Simulation summary

| compound | space group | theory | result |
|---|---|---|---|
| In4NPSb2 | P3m1, #156 | PET-MAD-S 1.6 (machine-learned potential) | elastic stiffness coefficient c44 19.90 GPa; VRH Poisson's ratio 0.341; polycrystalline longitudinal sound velocity 3.828 km/s; polycrystalline transverse sound velocity 1.883 km/s; θD^el 209.5 K |
| NiCu6 | Fmmm, #69 | r2SCAN meta-GGA | lattice parameter along the a axis 2.707 angstrom; b-axis lattice constant 4.087 angstrom; length of lattice vector c 28.62 angstrom; density ρ 9.230 g/cc |